Simulation summary

compound & symmetry & case & theory & remark & result \\
\hline
adsorption system SiH$_{2}$OC(CH$_{3}$)(CHC(CH$_{3}$)(O)) on platinum (111) & - & - & rev-vdW-DF2 & some starts fell apart, so it may be short-lived & maximum Si-H bond length within the adsorbate 1.50 Å \\
anatase TiO$_{2}$ & I4$_{1}$/amd & N$_{O}$, 0 charge state, S = 1/2, near-C2v symmetry & HSE & this charge is never the stable one & total spin population on the N atoms 0.84 electrons; total spin population on the O atoms 0.19 electrons; total spin population on the Ti atoms -0.03 electrons \\
reaction star-C4* → CCC* + C* on Si-terminated MnP-type RhSi(011) (axes b < a < c) & - & star-C4: three bare carbon atoms around a fourth & rev-vdW-DF2 & not checked against measurements & ΔE$_{r}$ (each adsorbed species calculated separately) -0.29 eV \\
3C-SiC & - & diffusion of interstitial O, path: the lowest for long-range travel, charge 0 & HSE & depends on the cell's size; not checked against measurements & lowest eigenvalue of the saddle-point elastic dipole tensor relative to the orientation-averaged ground state (positive for lattice expansion) -10.1 eV; ΔP$_{2}$ (ΔP$_{1}$ ≤ ΔP$_{2}$ ≤ ΔP$_{3}$), principal values of the saddle-point elastic dipole minus the orientation-averaged ground-state dipole, positive = expansive 3.6 eV; largest eigenvalue of ΔP$_{ij}$ = P$_{ij}$(saddle) − ⟨P$_{ij}$(ground state)⟩ averaged over orientations (positive for lattice expansion) 8.3 eV \\
a-In–Ga–Zn–O with cation ratio In:Ga:Zn = 3:1:1 & - & Zn atom (bonded to 4 O and 1 H; to 4 O without the defect; 1.85 Å from the defect) at interstitial H (charge -1; as H on metal; nearest metals In at 1.8 Å, Zn at 1.9 Å, Ga at 2.7 Å, In at 2.9 Å and In at 3.3 Å) & LAK on r²SCAN geometries & such values missed their lab check; a learned potential made the glass; usually not the lowest form at this charge; the sign means little, as η is near 1 & ⁶⁷Zn quadrupole coupling C_Q (eQV_zz/h) 10.8 MHz \\
otherwise H-covered Si(001)-2×1 & - & reaction SiCl3* + H* → SiCl2* + HCl(g) (elimination from an adsorbed fragment; the group's Cl leaves with the other site's H, and its Si atom bonds to that site) at the two atoms of one dimer (Si-SiCl3 and Si-H), 2.36 nm² cell & ωB97M-V//r²SCAN+rVV10 with a CCSD(T) cluster correction & not checked against measurements & ΔE$_{rxn}$ (separated products) 2.48 eV; reaction energy to the adsorbed products, before desorption 2.26 eV; energy needed to release the adsorbed product into the gas phase 0.22 eV \\
Ga single atom + V_Se(top) in free-standing 1H-WSe$_{2}$ monolayer & - & initial adsorption site, atom arriving from below & r²SCAN+rVV10 & this method missed its lab check & Δz from the sheet mid-plane (positive upward) -3.58 Å \\
CH$_{3}$C adlayer on the Mo/Si-terminated (110) surface of tetragonal MoSi$_{2}$ & - & slab cell with a surface area of 1.25 nm² & optB88-vdW//rev-vdW-DF2 & not checked against measurements & E$_{form}$ per adsorbate (mean, 0.8 nm⁻², reference states CH$_{4}$(g), H$_{2}$(g)) 0.93 eV; E$_{form}$ per adsorbate (mean, 3.2 nm⁻², reference states CH$_{4}$(g), H$_{2}$(g)) 1.13 eV; E$_{form}$ per adsorbate (mean, 5.6 nm⁻², reference states CH$_{4}$(g), H$_{2}$(g)) 1.39 eV; E$_{form}$ per adsorbate (mean, 6.4 nm⁻², reference states CH$_{4}$(g), H$_{2}$(g)) 1.52 eV; E$_{form}$ per adsorbate (mean, 7.2 nm⁻², reference states CH$_{4}$(g), H$_{2}$(g)) 1.71 eV \\
a-In–Ga–Zn–O with cation ratio In:Ga:Zn = 1:1:4 & - & Ga atom (bonded to 5 O at 1.84 to 2.01 Å), defect-free quenched configuration #2 & r²SCAN with semicore states & such values missed their lab check; a learned potential made the glass & C_Q(⁷¹Ga) 20.0 MHz \\
surface step CHCHCCH$_{2}$O* + O* → CHCHCCHO* + OH* on the (10$\bar{1}$5) face of ruthenium & - & - & harmonic transition-state theory on r²SCAN+rVV10//rev-vdW-DF2 & the same calculation in rev-vdW-DF2 missed its lab check on barriers & log10 of the forward rate constant in site⁻¹ s⁻¹ at 200 °C and unit coverages -3.9; log10 of the forward rate constant in site⁻¹ s⁻¹ at 300 °C and unit coverages -0.8; log10 of the forward rate constant in site⁻¹ s⁻¹ at 400 °C and unit coverages 1.3; log₁₀(k_−1/s⁻¹), reverse step, per site with θ = 1 for each reacting adsorbate, T = 300 °C -2.3 \\
adsorbed CF$_{3}$COOH on the NH-terminated TiN(111) surface, with NH groups occupying all of the next N positions & - & molecularly adsorbed at 1.08 per nm² & r²SCAN+rVV10 & not checked against measurements; an idealized termination & adsorbate binding energy E$_{b}$ (more negative = stronger binding) -0.69 eV \\
TiAl & P4/mmm & free-standing 0.45 nm diameter [001] nanowire, indices of the four-atom cell, 4 atoms per repeat, as Al2Ti2 & RPBE on rescaled r²SCAN geometries & this method missed its lab check on elements' work functions & work function 3.33 eV \\